r2SCAN+rVV10 with HSE06 band edges gives the CuAu(101)/lithium niobate-type LiNbO₃(112̄0) interface an electron Schottky barrier of 0.92 eV.